DFT results

Formula & Space group & System & Method & Remark & Result \\
\hline
trigonal BaRhO6I & P312 & at a pressure of 5 GPa & r²SCAN & doubtful: two programs disagree under PBEsol & hole mass (harmonic mean over directions) 3.956 m_e \\
monoclinic Y3Cd4Al2 intermetallic & C2/m & - & MS0 & - & computed band gap 0.0 eV \\